At the rev-vdW-DF2 level, HI adsorbed on CH<sub>2</sub>CHCH<sub>2</sub>-precovered Ru(0001) with 2.9 CH<sub>2</sub>CHCH<sub>2</sub> per nm² (simulation cell of 1.02 nm² in the surface plane) shows a Bader charge on the adsorbate (net) of -0.07 e, a work function shift upon adsorption of -0.01 eV and a maximum harmonic vibrational wavenumber of the adsorbate of 1268 cm^-1.

At the rev-vdW-DF2 level, cyclo[CH<sub>2</sub>CHCHCHCHCHCHCH] adsorbed on the mixed Al/Cu termination of η2-CuAl(001), axes labelled b < c < a shows a Bader charge on the adsorbate (net) of -1.77 e, a ΔWF on adsorption, 1.23 nm² per adsorbate of 0.04 eV and a maximum harmonic vibrational wavenumber of the adsorbate of 3033 cm^-1.

According to rev-vdW-DF2, HCO on the hfac-covered Rh(211) surface (1.7 hfac nm⁻²) (1.78 nm² cell, hfac: hexafluoroacetylacetonate) (remark: the layer has a lower arrangement that the search missed; the search may have missed a lower arrangement of the layer) has a Bader charge on the adsorbate (net) of -0.19 e, a work function shift upon adsorption of -0.05 eV and a maximum harmonic vibrational wavenumber of the adsorbate of 2851 cm^-1.

According to rev-vdW-DF2, CH<sub>2</sub>CCH on the Hf/N-terminated (100) surface of HfN has a Bader charge on the adsorbate (net) of -0.70 e, a ΔWF on adsorption, 1.03 nm² per adsorbate of 0.15 eV and a maximum harmonic vibrational wavenumber of the adsorbate of 3097 cm^-1.